Compound	Symmetry	Case	Theory	Remark	Result
Ga5As4Sb	Cm	uniaxial strain ∥ [010]: +4.5%	PET-OMat-S (machine-learned potential)	-	E_strained − E_unstrained 13.33 meV/atom; stress along the uniaxial loading direction (positive for tension) 3.676 GPa
BC2N	P2221	-1.6% biaxial strain parallel to (010)	PBE0	doubtful: it includes the strain energy of another functional's geometry	E_strained − E_unstrained 5.948 meV/atom
Fe2SeTe	Pmmn	uniaxial strain ∥ [001]: -2.4%	SevenNet-0 (machine-learned potential)	doubtful: it relaxed to a cell whose proportions differ from the given one's by over 8%	E_strained − E_unstrained 1.066 meV/atom; stress along the uniaxial loading direction (positive for tension) -0.885 GPa
Pb2HfTiO6	Pmm2	+2% [010] uniaxial strain, lateral dimensions fixed	DFT (PBEsol)	-	E_strained − E_unstrained 3.907 meV/atom; stress along the uniaxial loading direction (positive for tension) 4.985 GPa
MgCuSe2	P3m1	applied [11-20]–[0001] shear of +4.5%	PET-MAD-S 1.6 (machine-learned potential)	-	E_strained − E_unstrained 1.987 meV/atom; shearing stress 0.563 GPa
Ga4AlP2As3	R3m	+1% biaxial (0001) strain at constant perpendicular cell length	PET-OMAD-S (machine-learned potential)	-	E_strained − E_unstrained 2.324 meV/atom; half-trace of the in-plane stress tensor (compression negative) 1.677 GPa
SrCdZnAs2	P3m1	+3% biaxial strain in the (0001) plane	DFT (PBEsol)	-	E_strained − E_unstrained 13.72 meV/atom; half-trace of the in-plane stress tensor (compression negative) 2.932 GPa
Ge3Si3N8	P-6	+2% biaxial strain in the (0001) plane	SevenNet-l3i5 (machine-learned potential)	-	E_strained − E_unstrained 12.25 meV/atom; half-trace of the in-plane stress tensor (compression negative) 8.223 GPa
ZnSiO3 (zinc metasilicate)	Cm	-2% biaxial strain parallel to (001)	DFT (PBEsol)	-	E_strained − E_unstrained 8.023 meV/atom; half-trace of the in-plane stress tensor (compression negative) -6.254 GPa
tetragonal potassium hexabromostannate	P4/mnc	uniaxial strain ∥ [100]: +2%	MACE-MPA-0 (machine-learned potential)	-	E_strained − E_unstrained 0.346 meV/atom; stress along the uniaxial loading direction (positive for tension) 0.147 GPa
SnSi3O8	P2/m	applied [010]–[100] shear of +3.6%	CHGNet 0.3.0 (machine-learned potential)	-	E_strained − E_unstrained 4.883 meV/atom; shearing stress 4.830 GPa
Cd5Zn2SSe6	R3m	+3% biaxial strain parallel to (10-10)	Stillinger-Weber (force field)	-	E_strained − E_unstrained 15.67 meV/atom; half-trace of the in-plane stress tensor (compression negative) 3.183 GPa
Sr2TiSnO6	I4/m	-1.5% biaxial strain parallel to (100)	optB88-vdW	-	E_strained − E_unstrained 5.941 meV/atom; half-trace of the in-plane stress tensor (compression negative) -5.005 GPa
h-boron nitride	-	-2% biaxial strain parallel to (0001)	optB88-vdW	-	E_strained − E_unstrained 25.72 meV/atom; half-trace of the in-plane stress tensor (compression negative) -23.69 GPa
ZrSnS4	-	sheet, -1% biaxial strain in its plane	MACE-MPA-0 (machine-learned potential)	-	E_strained − E_unstrained 2.322 meV/atom; avg. in-plane σ_2D (tension > 0) -0.960 N/m
K2HgO2	I4/mmm	uniaxial strain ∥ [110]: +1%	DFT (PBEsol)	-	E_strained − E_unstrained 0.194 meV/atom; stress along the uniaxial loading direction (positive for tension) 0.440 GPa
Al5N2PAs2	R3m	uniaxial strain ∥ [0001]: -1.6%	DFT (PBE)	-	E_strained − E_unstrained 2.444 meV/atom; stress along the uniaxial loading direction (positive for tension) -2.807 GPa
cubic barium titanate	-	+1.6% biaxial strain parallel to (001)	DFT-LDA	-	E_strained − E_unstrained 6.886 meV/atom; half-trace of the in-plane stress tensor (compression negative) 5.713 GPa
MgZnSe2	R-3m	-2% uniaxial strain along [0001]	DFT (PBEsol)	-	E_strained − E_unstrained 3.301 meV/atom; stress along the uniaxial loading direction (positive for tension) -2.103 GPa
ScInN2	P-6m2	+3.6% [0001] uniaxial strain, lateral dimensions fixed	DFT (PBEsol)	-	E_strained − E_unstrained 11.81 meV/atom; stress along the uniaxial loading direction (positive for tension) 7.275 GPa
Zn2PBr	R3m	+2% biaxial strain parallel to (0001)	PBE+D3(BJ)	-	E_strained − E_unstrained 7.262 meV/atom; half-trace of the in-plane stress tensor (compression negative) 2.490 GPa
alpha-SnCN2H5I3	Amm2	uniaxial strain ∥ [010]: -1.5%	SevenNet-l3i5 (machine-learned potential)	-	E_strained − E_unstrained 0.093 meV/atom; stress along the uniaxial loading direction (positive for tension) -0.101 GPa
Al2NP	R3m	+1% biaxial strain in the (11-20) plane	DFT (PBEsol)	-	E_strained − E_unstrained 2.154 meV/atom; half-trace of the in-plane stress tensor (compression negative) 2.354 GPa
1T-hafnium disulfide	-	applied [1-100]–[0001] shear of +1.5%	PBE+D3(BJ)	-	E_strained − E_unstrained 0.185 meV/atom; shearing stress 0.188 GPa